Calculated properties

SnSi7C8 (space group R3m, #160), (0001)-plane biaxial strain: +1%, cell clamped out of plane / GFN1-xTB (tight binding) / electron band mass: 0.71 m0